Task: estimate the DFT-r2SCAN result for the point defect Cr_{i} in m-hafnium oxide (remark: this charge state isn't settled).
Answer: QTAIM charge of the Cr atom with the defect in the -1 charge state 0.72 e

Q: What does DFT-r2SCAN give for the point defect Cr_{Si} in sinoite (disilicon dinitride oxide)?
A: The QTAIM charge of the Cr atom with the defect in the -4 charge state is 1.18 e.

Task: estimate the DFT-r2SCAN result for the point defect Cr_{Ti} in anatase titanium dioxide in I41/amd (remark: this charge state isn't settled).
Answer: QTAIM charge of the Cr atom with the defect in the +3 charge state 2.31 e

Task: estimate the DFT-HSE06 result for Cr substituting for W adjacent to V_Se in free-standing monolayer 2H-WSe2 (remark: such sites, shapes and spins missed their lab check).
Answer: QB(Cr) at q = -1 1.03 e, separation between the Cr atom and its closest neighbour, Se, for q = -2 2.44 Å and QB(Cr) at q = -2 1.06 e

Task: estimate the DFT-r2SCAN result for the point defect Cr_{Al} in magnesium aluminate spinel.
Answer: QTAIM charge of the Cr atom with the defect in the +2 charge state 2.23 e, QTAIM charge of the Cr atom with the defect in the +1 charge state 2.09 e, QTAIM charge of the Cr atom with the defect in the 0 charge state 1.83 e and QTAIM charge of the Cr atom with the defect in the -1 charge state 1.42 e